Simulation summary

| formula | space group | system | method | remark | result |
|---|---|---|---|---|---|
| Nb6Ni7 | R-3m | (10-11) surface, 12.4 Å film | DFT-PBEsol | - | surface energy 2.83 J/m² |
| rhombohedral Sr3BiO6 | R-3 | - | TASK | - | density of states within about 0.4 eV of the Fermi level 1.123 states/eV per atom |
| Pt | Fm-3m | - | TM | - | density of states within about 0.2 eV of the Fermi level 1.783 states/eV per atom; mean Fermi velocity 4.245 10⁵ m/s |
| tetragonal ZrCuGaGe | P4/nmm | - | DFT (LDA) | - | density of states within about 0.4 eV of the Fermi level 0.495 states/eV per atom |
| trigonal Mg3Y3Ir2Zn | P31m | neutral Zn(i) defect, 27 atoms/cell | DFT-HSE06 | - | density of states within about 0.4 eV of the Fermi level 0.516 states/eV per atom |
| Sc3BSn | Pm-3m | - | r2SCAN+rVV10 | - | calculated gap between filled and empty levels 0.000 eV |
| BaZnGa | P63/mmc | - | r2SCAN+SOC | - | density of states within about 0.4 eV of the Fermi level 0.777 states/eV per atom |
| cubic elemental iron (Fe) | Fm-3m | (001) face, 3.4 Å slab | DFT (LDA) | doubtful | net magnetic moment 2.63 μB per atom |